| formula | system | functional | remark | result |
|---|---|---|---|---|
| amorphous InGaZnO4 | Zn atom (with a share of the trapped electrons; neighbours O at 2.08, 2.15, 2.22 and 2.23 Å; nearest metal In at 2.56 Å; 4.61 Å from the defect) at interstitial H (charge -1; as a hydroxyl; nearest metals Ga at 2.3 Å, In at 2.4 Å, Ga at 2.4 Å, Ga at 2.6 Å and In at 3.0 Å) | HSE06 ΔSCF on r2SCAN geometries | not checked against measurements; a learned potential made the glass; metals trap two of the electrons, and in HSE06 such forms are almost never as stable as charge +1; includes a lasting rearrangement of the glass; without the cell's charged background, about 0.2 eV higher per unit of positive charge | ΔEB(Zn 2p) with respect to the pristine-film Zn average 0.03 eV |
| amorphous InGaZnO_x (In/Ga/Zn molar ratio 4/2/3) | Zn atom (with a share of the trapped electrons; neighbours O at 1.93, 2.00 and 2.08 Å; nearest metal In at 2.52 Å; 1.8 Å from the defect) at an O vacancy holding one H (charge -1; as H on metal; the missing O was bonded to 1 In, 1 Ga and 1 Zn; nearest metals Zn at 1.8 Å, In at 1.8 Å, In at 2.8 Å, In at 2.9 Å and Ga at 3.1 Å) | LAK ΔSCF on r2SCAN geometries | not checked against measurements; a learned potential made the glass; metals trap two of the electrons, and in HSE06 such forms are almost never as stable as charge +1; without the cell's charged background, about 0.2 eV higher per unit of positive charge | ΔEB(Zn 2p) with respect to the pristine-film Zn average -0.18 eV |
| amorphous In-Ga-Zn oxide (In:Ga:Zn = 1:1:2) | Zn atom (neighbours O at 2.01, 2.06, 2.06, 2.13 and 2.18 Å; nearest metal Ga at 2.99 Å), defect-free, quenched sample 3 | HSE06 ΔSCF on r2SCAN geometries | not checked against measurements; a learned potential made the glass | ΔEB(Zn 2p) with respect to the pristine-film Zn average 0.18 eV |
| amorphous InZnO_x (In/Zn = 1/1) | Zn atom (with a share of the trapped electrons; neighbours O at 1.97, 2.03 and 2.11 Å; nearest metal In at 2.73 Å; 2.41 Å from the defect) at interstitial H (charge -1; as a hydroxyl; nearest metals Zn at 2.4 Å, Zn at 2.5 Å, In at 2.5 Å, In at 2.6 Å and In at 2.7 Å) | r2SCAN ΔSCF | not checked against measurements; a learned potential made the glass; it may ionize in a larger cell; metals trap two of the electrons, and in HSE06 such forms are almost never as stable as charge +1; includes a lasting rearrangement of the glass; without the cell's charged background, about 0.2 eV higher per unit of positive charge | ΔEB(Zn 2p) with respect to the pristine-film Zn average -0.12 eV |
| amorphous Ga-Zn oxide (Ga:Zn = 2:1) | Zn atom (neighbours O at 1.93, 1.99 and 2.09 Å; H at 1.72 Å; nearest metal Zn at 2.71 Å; 1.72 Å from the defect) at interstitial H (charge -1; as H on metal; nearest metals Zn at 1.7 Å, Zn at 1.8 Å, Zn at 1.9 Å, Ga at 3.1 Å and Ga at 3.5 Å) | r2SCAN ΔSCF | not checked against measurements; a learned potential made the glass; usually not the lowest form at this charge; includes a lasting rearrangement of the glass; without the cell's charged background, about 0.2 eV higher per unit of positive charge | ΔEB(Zn 2p) with respect to the pristine-film Zn average 0.07 eV |
| amorphous InZnO_x (In/Zn = 1/5) | Zn atom (with a share of the trapped electrons; neighbours O at 1.98, 2.00 and 2.13 Å; nearest metal Zn at 2.56 Å; 1.74 Å from the defect) at an O vacancy (charge 0; the missing O was bonded to 4 Zn; nearest metals Zn at 1.7 Å, Zn at 1.9 Å, Zn at 2.1 Å, Zn at 2.8 Å and Zn at 2.9 Å) | r2SCAN ΔSCF | not checked against measurements; a learned potential made the glass; it may ionize in a larger cell | ΔEB(Zn 2p) with respect to the pristine-film Zn average -0.34 eV |
| amorphous InGaZnO_x (In/Ga/Zn molar ratio 3/1/2) | nearest metal to an H on metal at interstitial H (charge -1) | HSE06 ΔSCF on r2SCAN geometries | not checked against measurements; a learned potential made the glass; without the cell's charged background, about 0.2 eV higher per unit of positive charge; some sites aren't minima in HSE06; some sites include a lasting rearrangement of the glass; most sites probably have a lower form | chemical shift of the Zn 2p binding energy with respect to its average in the defect-free film, averaged over the 4 Zn atoms bound to 3 O and 1 H -0.09 eV; chemical shift of the Zn 2p binding energy with respect to its average in the defect-free film, averaged over the 6 Zn atoms bound to 4 O and 1 H 0.07 eV |